hexagonal VZr2C in P6_3/mmc, #194 was studied in GGA-PBEsol, where its C13 equals 89.39 GPa, its C33 equals 176.7 GPa, its C44 equals 26.37 GPa, its largest local spin magnetic moment μ_spin equals 1.104 μ_B, its VRH Poisson's ratio equals 0.367 and its longitudinal sound speed in the polycrystalline material equals 5.381 km/s.

Within HSE, monoclinic Zn3Mg2S4Se (010) in Cm, #8 (5.9 Å thick layer) is found to have a calculated energy band gap of 3.7 eV.

Within GGA-PBEsol, GaAl4As5 in I-4m2 is found to have an E_f of -0.4 eV per atom.

Within HSE, monoclinic AgRhP2O8 in C2/m, #12 is found to have a net magnetization of 0.0 μ_B/atom.

triclinic Si4As3NO2 in P1, #1 was studied in DFT-LDA, where its volume per atom equals 17 Å^3/atom.

tetragonal NbZrO4 (110) in I4_1md, #109 (9.6 Å thick layer) was studied in GGA-PBEsol, where its IP equals 4.2 eV.

Neutral rhodium on the tin site (Rh_Sn) in tetragonal SnRh4Sc5 in P4/mmm, #123 (40-atom simulation cell) was studied in r²SCAN, where its mean density of states in a window of roughly ±0.4 eV centred on E_F equals 0.408 states/eV per atom.

Boron at the nitrogen position (B_N) in cubic Zn3Hf3N in Fd-3m, #227 (site fraction 1/4) was studied in r2SCAN+SOC (remark: doubtful: it includes the strain energy of another functional's geometry), where its substitution energy equals 2.7 eV.